Calculated properties

CoNi4 (I4/m), (001) surface, 6.9 Å film by mBEEF => magnetic moment 0.97 μB/atom
orthorhombic Ta2RuCo3Ni2 intermetallic (Cmmm) by PBEsol+SOC => magnetic moment 0.26 μB/atom